DFT results

TiV2Mo [F-43m] was studied in PBEsol+DMFT, where its largest persistent d-electron local moment in the paramagnet equals 0.860 Bohr magnetons, its largest instantaneous d-shell moment m_inst equals 2.095 Bohr magnetons and its quasiparticle mass enhancement 1/Z equals 1.446. Ca substituting for Sc in Sr2ScBiO6 [P21/c] (1 in 4) was studied in r2SCAN+D3(BJ), where its net μ_spin per cell equals 1 Bohr magnetons and its highest spin moment of any atom equals 0.061 Bohr magnetons.